{"formula": "ZrTa₃Nb₄", "sg": "#123", "xc": "DFT-r2SCAN", "states at the Fermi level [per eV per atom]": 1.53}
{"formula": "RhPd₅Al₆", "sg": "#65", "xc": "DFT-r2SCAN", "mean Bader charge (Rh) [e]": -2.31, "mean Bader charge (Pd) [e]": -1.78, "mean Bader charge (Al) [e]": 1.87}
{"formula": "NaCeP₄O₁₂", "sg": "#14", "xc": "r2SCAN+U shifted to the HSE06 gap", "refractive index at long wavelengths": 1.55, "electronic permittivity": 2.41, "refractive index at 589 nm": 1.56, "birefringence at long wavelengths": 0.030, "birefringence at 589 nm": 0.031, "Abbe number": 96}
{"formula": "LiEu(SO₄)₂", "sg": "#118", "xc": "DFT-r2SCAN", "electron mass (in the ab plane) [m_e]": 7.1, "electron mass (along c) [m_e]": 11}
{"formula": "SrCu₂SiS₄", "sg": "#121", "xc": "DFT-r2SCAN", "bulk modulus [GPa]": 65}
{"formula": "Pd₉CuSb₂", "sg": "#123", "xc": "DFT-r2SCAN", "permittivity at 633 nm (ε1)": -8.8, "permittivity at 633 nm (ε2)": 27}
{"formula": "Y₆RhO₁₂", "sg": "#148", "xc": "DFT-r2SCAN", "electron mass (in the ab plane) [m_e]": 17, "electron mass (along c) [m_e]": 26}
{"formula": "Co₂Pd", "sg": "#139", "xc": "DFT-HSE06", "calculated band gap [eV]": 0.00}
{"formula": "Cd2GeI6", "sg": "R-3m", "xc": "r2SCAN+rVV10", "electrons per atom (filled shells, Cd 4d)": 10, "band centre from the valence band top (filled shells, Cd 4d) [eV]": -8.28, "electrons per atom (filled shells, Ge 4s)": 2.0, "band centre from the valence band top (filled shells, Ge 4s) [eV]": -6.44, "electrons per atom (filled shells, Ge 4p)": 1.9, "electrons per atom (filled shells, I 5p)": 5.4}
{"formula": "HfTiPd₆", "sg": "#123", "xc": "DFT-r2SCAN", "mean Bader basin volume (Hf) [Å³]": 12.3, "mean Bader basin volume (Ti) [Å³]": 9.8, "mean Bader basin volume (Pd) [Å³]": 16.7}
{"formula": "Hf2Ta4Al3C3", "sg": "C2/c", "xc": "DFT-r2SCAN", "mean Bader basin volume (Hf) [Å³]": 13.8, "mean Bader basin volume (Ta) [Å³]": 15.2, "mean Bader basin volume (Al) [Å³]": 18.5, "mean Bader basin volume (C) [Å³]": 11.6}
{"formula": "Ti₂Cr", "sg": "#139", "xc": "DFT-r2SCAN", "field gradient Vzz (Ti) [×10²¹ V/m²]": 0.93, "field gradient's asymmetry (Ti)": 0.55, "quadrupole coupling size (Ti) [MHz]": 5.53, "highest NQR line (Ti) [MHz]": 1.15, "field gradient Vzz (Cr) [×10²¹ V/m²]": 0.36, "field gradient's asymmetry (Cr)": 0.08}